Within r2SCAN-L, Cs2NaWF6 (Fm-3m) is found to have a ΔH$_f$ of -2.50 eV per atom.

tetragonal In$_5$ZnY (P4/mmm) was studied in optB88-vdW, where its ΔH$_f$ equals -0.18 eV per atom.

Within SevenNet-l3i5 (machine-learned potential), tetragonal Mn$_3$Nb$_2$Ti (P4/mmm) is found to have a ΔH$_f$ of -0.20 eV per atom.

TiTa5C6 (P-3m1) was studied in HSE06 hybrid DFT (remark: doubtful: it includes the strain energy of another functional's geometry), where its ΔH$_f$ equals -0.81 eV per atom.

Rh2CdSn3 (Fmmm) was studied in HSE06 hybrid DFT, where its ΔH$_f$ equals -0.31 eV per atom.

Within r2SCAN meta-GGA, trigonal TaCsTeO$_6$ (P312) is found to have a ΔH$_f$ of -2.06 eV per atom.

TaCu2Zn3 (P4/mmm) was studied in HSE06 hybrid DFT (remark: doubtful: it includes the strain energy of another functional's geometry), where its ΔH$_f$ equals -0.07 eV per atom.

Within DFT (PBEsol), rhombohedral Al$_2$GaGe (R3m) is found to have a ΔH$_f$ of 0.08 eV per atom.

ZrTiVS6 (P3m1) was studied in DFT-LDA (remark: doubtful: it includes the strain energy of another functional's geometry), where its ΔH$_f$ equals -1.32 eV per atom.

Rb5KO2Te (P4/mmm) was studied in WC (remark: doubtful: it includes the strain energy of another functional's geometry), where its ΔH$_f$ equals -0.97 eV per atom.

Within r2SCAN meta-GGA, cubic Co$_7$Mn (Fm$\bar{3}$m) is found to have a ΔH$_f$ of -0.03 eV per atom.

Within PET-OMat-S (machine-learned potential), Ta2W3Mo (Amm2) is found to have a ΔH$_f$ of -0.11 eV per atom.